Simulation summary

Calculations on CsRbInBr5 (cesium rubidium indium bromide) (Pmmm) with PBEsol+D3 (remark: doubtful: the cell and its end members may not have kept one structure) yield an energy relative to the composition-weighted average of Cs2InBr5 and Rb2InBr5 in their P4/mmm forms of 0.096 meV per atom.